Si(111) whose top-layer Si atoms each carry one H, etch step (*Si)GeHF2 + H2O(g) → *SiH + GeHF2(OH)(g) (H2O breaking the last Ge-Si back bond), 1.15 nm² surface cell / transition-state theory on ωB97M-V//r²SCAN+rVV10 with a CCSD(T) cluster correction (remark: r2SCAN+rVV10 missed its lab check on barriers) / log10 of the rate of crossing the barrier in s⁻¹ (from the gas at 1 Torr, per free site, 25 °C) -28.8 / log10 of the rate of crossing the barrier in s⁻¹ (from the gas at 1 Torr, per free site, 250 °C) -15.4 / log10 of the rate of crossing the barrier in s⁻¹ (from the gas at 1 Torr, per free site, 600 °C) -8.1 / log10 of the rate constant of crossing the barrier in s⁻¹ (from the adsorbed state, 25 °C) -21.9 / log10 of the rate constant of crossing the barrier in s⁻¹ (from the adsorbed state, 250 °C) -7.2
α-cristobalite SiO2(101) surface with a single-silanol density of 4.9 nm⁻², reaction O-Mo(NtBu)2(NMe2)* + NH3 → O-Mo(NtBu)2(NH2)* + HNMe2 (co-reactant's ligand exchange; following O-H* + Mo(NtBu)2(NMe2)2 → O-Mo(NtBu)2(NMe2)* + HNMe2; the grafted Mo is bonded to one O of the surface), 1.63 nm² surface cell / transition-state theory on r²SCAN+rVV10 (remark: this method missed its lab check on barriers; a higher saddle may lie on the way; a lower path may exist) / log10 of the rate of crossing the barrier in s⁻¹ (from the gas at 1 Torr, per free site, 100 °C) -3.5 / log10 of the rate of crossing the barrier in s⁻¹ (from the gas at 1 Torr, per free site, 200 °C) -2.4 / log10 of the rate of crossing the barrier in s⁻¹ (from the gas at 1 Torr, per free site, 300 °C) -1.7 / log10 of the rate of crossing the barrier in s⁻¹ (from the gas at 1 Torr, per free site, 400 °C) -1.1 / log10 of the rate constant of crossing the barrier in s⁻¹ (from the adsorbed state, 100 °C) -1.2 / log10 of the rate constant of crossing the barrier in s⁻¹ (from the adsorbed state, 200 °C) 1.6